| crystal | symmetry | theory | result |
|---|---|---|---|
| Sc2Ti3Ge4 | Pnma | DFT-r2SCAN | bulk modulus B0 116 GPa |
| GeO3Ti | R-3 | DFT-r2SCAN | shear elastic modulus 24 GPa; modulus of elasticity in tension 60 GPa |
| O4ThZr | P2_1 | DFT-r2SCAN | total magnetic moment per atom 0.00 μ_B/atom |
| CsAuTeSe2 | C2/m | r2SCAN+rVV10 | weighted surface energy of the Wulff shape 0.21 J/m2; relative area of the most exposed facet family in the Wulff construction 44 %; flatness of the crystal's equilibrium form 1.14; elongation of the equilibrium crystal habit 1.21; equilibrium crystal shape (ECS) sphericity Ψ 0.89; formation energy E_f of 5 nm NPs -0.485 eV per atom |